DFT results

Q: What does r2SCAN meta-GGA give for Ca2Cu2Zn in C2/c?
A: The first-neighbor distance r(Cu–Zn) is 2.54 Å and the first-neighbor distance r(Ca–Cu) is 3.02 Å.

Q: What does r2SCAN meta-GGA give for Ca8Rh2Ga in Cm?
A: The first-neighbor distance r(Ca–Rh) is 2.93 Å and the first-neighbor distance r(Ca–Ga) is 3.18 Å.

Q: What does r2SCAN+U give for Pa<sub>2</sub>CoBiO<sub>8</sub> in I-4, No. 82?
A: The first-neighbor distance r(Co–O) is 1.93 Å, the first-neighbor distance r(Pa–O) is 2.16 Å and the first-neighbor distance r(Bi–O) is 2.28 Å.

Task: estimate the r2SCAN+rVV10 result for Y5AlTe4 in I4/m.
Answer: first-neighbor distance r(Y–Al) 2.90 Å and first-neighbor distance r(Y–Te) 3.06 Å

Q: What does r2SCAN meta-GGA give for manganese monoselenide (MnSe) in Amm2, No. 38?
A: The first-neighbor distance r(Mn–Se) is 2.48 Å.

Task: estimate the r2SCAN meta-GGA result for UY<sub>3</sub>Na<sub>3</sub>S<sub>8</sub> in R-3m, No. 166.
Answer: first-neighbor distance r(U–S) 2.72 Å, first-neighbor distance r(Y–S) 2.75 Å and first-neighbor distance r(Na–S) 2.93 Å

Task: estimate the r2SCAN meta-GGA result for AlGa<sub>2</sub>AgCa in I-4m2, No. 119.
Answer: nearest-neighbour Ga–Ga distance 2.46 Å, first-neighbor distance r(Ag–Ga) 2.62 Å, first-neighbor distance r(Ga–Al) 2.62 Å and first-neighbor distance r(Ca–Ga) 3.23 Å

Q: What does r2SCAN meta-GGA give for CdPtEu in Pnma, No. 62?
A: The first-neighbor distance r(Pt–Cd) is 2.82 Å and the first-neighbor distance r(Eu–Pt) is 3.10 Å.

Task: estimate the r2SCAN meta-GGA result for Rh2CrSn in P4/mmm.
Answer: first-neighbor distance r(Rh–Cr) 2.73 Å and first-neighbor distance r(Rh–Sn) 2.73 Å

Task: estimate the r2SCAN+rVV10 result for C<sub>2</sub>H<sub>3</sub>N<sub>3</sub>O<sub>5</sub>SZn<sub>2</sub> in Pnma, No. 62.
Answer: first-neighbor distance r(O–H) 0.98 Å, first-neighbor distance r(C–H) 1.08 Å, first-neighbor distance r(C–N) 1.32 Å, first-neighbor distance r(O–S) 1.46 Å and first-neighbor distance r(Zn–O) 1.95 Å

Task: estimate the r2SCAN+rVV10 result for C18H20N2S2 in P-1.
Answer: first-neighbor distance r(C–H) 1.08 Å, first-neighbor distance r(C–N) 1.27 Å, nearest-neighbour C–C distance 1.39 Å and first-neighbor distance r(C–S) 1.77 Å

Q: What does r2SCAN+rVV10 give for PuAgKCl<sub>5</sub> in C2/c, No. 15?
A: The first-neighbor distance r(Ag–Cl) is 2.56 Å, the first-neighbor distance r(Pu–Cl) is 2.69 Å and the first-neighbor distance r(K–Cl) is 3.05 Å.